formula	space group	system	functional	remark	result
Rh	Fm-3m, #225	(110) facet, 8.0 Å slab	GGA-PBEsol	-	electronic DOS in a window of about ±0.2 eV centered on the Fermi energy 1.610 states/eV per atom
Sb2Ti	I4/mcm, #140	(101) facet, 10.8 Å slab	GGA-PBEsol	-	electronic DOS in a window of about ±0.2 eV centered on the Fermi energy 0.630 states/eV per atom
rock-salt NZr	-	(001) facet, 6.9 Å slab	DFT-LDA	-	electronic DOS in a window of about ±0.2 eV centered on the Fermi energy 0.327 states/eV per atom
beta-Sn	I41/amd	(110) surface, 4.1 Å film	GGA-PBEsol	doubtful: the k-mesh, or the interpolation on it, may be too coarse	electronic DOS in a window of about ±0.2 eV centered on the Fermi energy 0.646 states/eV per atom
C4HfNb2V	R3m, #160	(11-20) facet, 7.9 Å slab	r²SCAN	-	electronic DOS in a window of about ±0.2 eV centered on the Fermi energy 0.377 states/eV per atom
AlNi	-	(110) film, thickness: approx. 8 Å	vdW-DF	-	electronic DOS in a window of about ±0.2 eV centered on the Fermi energy 0.520 states/eV per atom
HfTi2C3	P-3m1	(10-10) surface, 10.9 Å film	r²SCAN	-	electronic DOS in a window of about ±0.2 eV centered on the Fermi energy 0.445 states/eV per atom
GeSiTa	P3_212, #153	(0001) facet, 11.1 Å slab	GGA-PBEsol	-	electronic DOS in a window of about ±0.2 eV centered on the Fermi energy 0.684 states/eV per atom
GeSb2Te4	R-3m, #166	(10-11) facet, 7.3 Å slab	PW91	-	electronic DOS in a window of about ±0.2 eV centered on the Fermi energy 0.507 states/eV per atom
In	-	(0001) film, t ≈ 14 Å, outermost In atoms replaced with Sn	GGA-PBE	-	electronic DOS in a window of about ±0.2 eV centered on the Fermi energy 0.548 states/eV per atom
PtNi3	C2/m	-	r²SCAN	-	electronic DOS in a window of about ±0.2 eV centered on the Fermi energy 1.130 states/eV per atom; spin polarization P close to the Fermi level -74.68 %; highest spin moment of any atom 0.913 Bohr magnetons
Co2PtSi6	Immm, #71	-	vdW-DF-cx	-	electronic DOS in a window of about ±0.2 eV centered on the Fermi energy 0.294 states/eV per atom
Ti2ZnSi	Pmmm	(110) surface, 4.5 Å film	GGA-PBEsol	-	electronic DOS in a window of about ±0.2 eV centered on the Fermi energy 1.207 states/eV per atom
hcp Pd	-	-	r²SCAN	-	electronic DOS in a window of about ±0.2 eV centered on the Fermi energy 2.202 states/eV per atom
WMo	-	(001) film, about 9 Å thick ({110} on the underlying cubic axes), with Nb for the outermost Mo	GGA-PBE	-	electronic DOS in a window of about ±0.2 eV centered on the Fermi energy 0.734 states/eV per atom
N5Ti4V	Immm, #71	-	r²SCAN	-	electronic DOS in a window of about ±0.2 eV centered on the Fermi energy 0.513 states/eV per atom